Task: estimate the r2SCAN meta-GGA result for the (112)[1-10] symmetric tilt grain boundary in C11b WSi2 (loaded normal to the GB at 0 K, lateral dimensions fixed, 42-site bicrystal, minimum width 4.5 Å, GB spacing 14 Å, 450 eV cutoff, strain relative to the clean bicrystal length, tension positive).
Answer: tensile stress at 0% strain 0.0 GPa, tensile stress at 3% strain 11.5 GPa, tensile stress at 6% strain 19.5 GPa, tensile stress at 9% strain 23.6 GPa, tensile stress at 9.75% strain 22.8 GPa and tensile stress at 10.5% strain 22.3 GPa

Task: estimate the r²SCAN+rVV10 result for (0001)-oriented wurtzite Al0.67Sc0.33N between short-circuited titanium-terminated TiN(111) electrodes (8 cation planes thick, ordered alloy with zigzag chains of the rarer cation, rock-salt TiN strained to fit the film, abrupt single-domain model, polarized from bottom to top, with one N moved from the film's outermost layer into the electrode at the top interface, one per 55 Å², neutral cell, planes counted from the interface that the polarization points away from) (remark: not checked against measurements; the electrode is strained by up to 5.6%).
Answer: PDOS of cation plane 7 at the Fermi level 0.0080 per eV per cation and PDOS of cation plane 8 at the Fermi level 0.023 per eV per cation

Task: estimate the collision-limit rate theory on PW6B95-D3(BJ)//ωB97X-D3(BJ) result for the gas-phase ligand-exchange reaction Ta(CH3O)5 + Al(CH3)3 → Ta(CH3O)4(CH3) + Al(CH3O)(CH3)2 (remark: not checked against measurements; no saddle was found, and the real rate may be far lower; the pair may be trapped as a complex).
Answer: decadic logarithm of an upper limit on the reaction rate constant in cm³ per molecule per second at 100 °C in the high-pressure limit -9.6, decadic logarithm of an upper limit on the reaction rate constant in cm³ per molecule per second at 200 °C in the high-pressure limit -9.6, decadic logarithm of an upper limit on the reaction rate constant in cm³ per molecule per second at 300 °C in the high-pressure limit -9.5 and decadic logarithm of an upper limit on the reaction rate constant in cm³ per molecule per second at 400 °C in the high-pressure limit -9.5

Task: estimate the rev-vdW-DF2 result for the Mg cluster of 5 atoms on β-Si3N4(10-10) carrying 4.5 NH2/nm² and 4.5 NH/nm² (most stable configuration found, no reaction with the surface) (remark: the same calculation in r2SCAN+rVV10 missed its lab check).
Answer: binding energy per atom relative to isolated adatoms (positive = bound) 0.37 eV, per-atom energy with the bulk metal as zero 0.73 eV, mean adsorption energy per atom relative to free atoms (positive = exothermic) 0.64 eV and ΔE of fission into supported clusters of size 3 and 2 0.89 eV